Calculated properties

Formula & Symmetry & Case & Method & Remark & Result \\
\hline
WMo11 & Immm & neutral Mo vacancy (site 3 of 5), 24-atom cell & HSEsol & - & density of electronic states g(E) within roughly 0.4 eV on either side of the Fermi level 0.529 states/eV per atom \\
Sc3PTe & P-1, no. 2 & neutral interstitial O, cell size N_atoms = 30 & HSE06 & - & density of electronic states g(E) within roughly 0.4 eV on either side of the Fermi level 0.537 states/eV per atom \\
Fe2Al & I4_1/amd, no. 141 & - & r²SCAN & - & density of electronic states g(E) within roughly 0.4 eV on either side of the Fermi level 0.541 states/eV per atom; spin polarization near the Fermi level -40.36 %; largest local magnetic moment (spin contribution) 2.727 μ_B \\
FeZrAs2 & P4/nmm, no. 129 & - & LDA & - & density of electronic states g(E) within roughly 0.4 eV on either side of the Fermi level 0.634 states/eV per atom \\
Sc3Cu4Si4 & C2/m & neutral Si vacancy (3-fold site), 33-atom cell & r²SCAN & - & density of electronic states g(E) within roughly 0.4 eV on either side of the Fermi level 0.335 states/eV per atom \\
Pt5PdSe12 & C2/m & neutral Pt vacancy (site 2 of 3), 36-atom cell & rVV10 & - & density of electronic states g(E) within roughly 0.4 eV on either side of the Fermi level 0.306 states/eV per atom \\
YSc2Zn & P4/mmm & Ga substituting for Zn, 1 in 8 & SG4 & - & density of electronic states g(E) within roughly 0.4 eV on either side of the Fermi level 1.271 states/eV per atom \\
Hf3Rh2In3 & P31m & Sn substituting for In, 1 in 18 & LDA & - & density of electronic states g(E) within roughly 0.4 eV on either side of the Fermi level 0.465 states/eV per atom \\
RuRhAlSi & F-43m, no. 216 & neutral Al on the Si site, cell size N_atoms = 32 & HSE06 & - & density of electronic states g(E) within roughly 0.4 eV on either side of the Fermi level 0.163 states/eV per atom \\
Ti3MnRh2 & P4/mmm, no. 123 & neutral vacant Ti site (8-fold site), cell size N_atoms = 24 & HSE12s & - & density of electronic states g(E) within roughly 0.4 eV on either side of the Fermi level 0.295 states/eV per atom \\
Y4SiPTe2 & P2/m, no. 10 & - & LDA & - & density of electronic states g(E) within roughly 0.4 eV on either side of the Fermi level 0.294 states/eV per atom \\
ScPt4Al3 & R-3m, no. 166 & - & r2SCAN+SOC & - & density of electronic states g(E) within roughly 0.4 eV on either side of the Fermi level 0.301 states/eV per atom \\
TaPd12Sn3 & P4/mmm, no. 123 & - & r2SCAN+SOC & - & density of electronic states g(E) within roughly 0.4 eV on either side of the Fermi level 0.284 states/eV per atom \\
AuInSn & F-43m & - & PBEsol & doubtful & density of electronic states g(E) within roughly 0.4 eV on either side of the Fermi level 0.328 states/eV per atom \\
Ta4Nb4AsP7 & Cm & neutral Nb vacancy (site 4 of 4), 32-atom cell & PBEsol & - & density of electronic states g(E) within roughly 0.4 eV on either side of the Fermi level 0.383 states/eV per atom \\
Ti3Cu2Al & P4/mmm, no. 123 & neutral vacant Al site, cell size N_atoms = 24 & PBEsol & - & density of electronic states g(E) within roughly 0.4 eV on either side of the Fermi level 1.208 states/eV per atom \\
Ni6ZnGa8 & R-3, no. 148 & neutral vacant Ga site (6-fold site), cell size N_atoms = 30 & SCAN+rVV10 & - & density of electronic states g(E) within roughly 0.4 eV on either side of the Fermi level 0.404 states/eV per atom \\
MnPdNiAu & I-4m2, no. 119 & substitutional Pt impurity at the Ni site, substituted fraction x = 1/8 & r2SCAN+rVV10 & doubtful & density of electronic states g(E) within roughly 0.4 eV on either side of the Fermi level 0.649 states/eV per atom; spin polarization near the Fermi level -8.53 %; total magnetic moment per cell 0.958 μ_B; largest local magnetic moment (spin contribution) 4.189 μ_B \\
Ca2Pt4GaSi3 & P-4m2, no. 115 & neutral Pt on the Si site (5-fold site), cell size N_atoms = 40 & r2SCAN+SOC & - & density of electronic states g(E) within roughly 0.4 eV on either side of the Fermi level 0.459 states/eV per atom \\
rock-salt ZrC & - & substitutional Nb impurity at the Zr site, substituted fraction x = 1/16 & HSE06 & - & density of electronic states g(E) within roughly 0.4 eV on either side of the Fermi level 0.118 states/eV per atom \\
Zr6FeSn2 & P-62m, no. 189 & - & HSE06 & - & density of electronic states g(E) within roughly 0.4 eV on either side of the Fermi level 0.704 states/eV per atom \\
Ca6RuO8 & Fm-3m, no. 225 & substitutional Fe impurity at the Ru site, substituted fraction x = 1/4 & r²SCAN & - & density of electronic states g(E) within roughly 0.4 eV on either side of the Fermi level 0.157 states/eV per atom; spin polarization near the Fermi level -99.97 %; total magnetic moment per cell 12 μ_B; largest local magnetic moment (spin contribution) 4.057 μ_B \\
hexagonal ZrO & P-62m & H substituting for O, 1 in 18 & BEEF-vdW & - & density of electronic states g(E) within roughly 0.4 eV on either side of the Fermi level 0.206 states/eV per atom \\
NiZn2Al6 & P31m, no. 157 & neutral vacant Zn site, cell size N_atoms = 27 & LDA & - & density of electronic states g(E) within roughly 0.4 eV on either side of the Fermi level 0.371 states/eV per atom \\
V2Sn2S5Se3 & Pm, no. 6 & substitutional Pb impurity at the Sn site (next to 3 S and 3 Se), substituted fraction x = 1/4 & r2SCAN+D3(BJ) & doubtful: the cells may differ in a second way, such as a distortion that only some of them made, so their differences needn't come from the stated change & density of electronic states g(E) within roughly 0.4 eV on either side of the Fermi level 0.427 states/eV per atom; spin polarization near the Fermi level 59.76 %; total magnetic moment per cell 3.695 μ_B; largest local magnetic moment (spin contribution) 1.269 μ_B \\
V4ZnGeC2 & P-6m2, no. 187 & - & r2SCAN+SOC & - & density of electronic states g(E) within roughly 0.4 eV on either side of the Fermi level 0.631 states/eV per atom \\
Ba6PtAu2Zn & R3, no. 146 & neutral interstitial Pt, cell size N_atoms = 30 & HSE03 & - & density of electronic states g(E) within roughly 0.4 eV on either side of the Fermi level 0.649 states/eV per atom \\
Y2Sc4AsS5 & P1, no. 1 & - & HSE06 & - & density of electronic states g(E) within roughly 0.4 eV on either side of the Fermi level 0.382 states/eV per atom; mixing enthalpy with respect to C2/m Sc6AsS5 and C2/m Y6AsS5 21.64 meV atom⁻¹ \\
WAlN2 & P3m1 & - & PBEsol & - & density of electronic states g(E) within roughly 0.4 eV on either side of the Fermi level 0.249 states/eV per atom \\
Yb9Si13Ge2 & R3, no. 146 & large pair separation & PBEsol & doubtful & density of electronic states g(E) within roughly 0.4 eV on either side of the Fermi level 3.069 states/eV per atom \\
SrAu2ZnGa & I-4m2, no. 119 & substitutional Cd impurity at the Ga site, substituted fraction x = 1/5 & HSEsol & - & density of electronic states g(E) within roughly 0.4 eV on either side of the Fermi level 0.396 states/eV per atom \\
FeCo2 & R3m, no. 160 & - & HSE06 & - & density of electronic states g(E) within roughly 0.4 eV on either side of the Fermi level 0.320 states/eV per atom; spin polarization near the Fermi level -39.94 %; largest local magnetic moment (spin contribution) 3.257 μ_B \\